Calculated properties

formula  case  theory  remark  quadrupole coupling C_Q of ¹⁷O [MHz]
amorphous InGaZnO4 (cooled at 3 K/ps)  O atom (bonded to 1 Ga and 3 Zn; 3.30 Å from the defect) at an O vacancy (charge 0; the missing O was bonded to 2 Ga and 1 Zn; nearest metals Ga at 1.4 Å, Zn at 1.4 Å, Ga at 2.1 Å, Zn at 3.5 Å and Zn at 3.6 Å)  LAK on r²SCAN geometries  such values missed their lab check; a learned potential made the glass  -2.53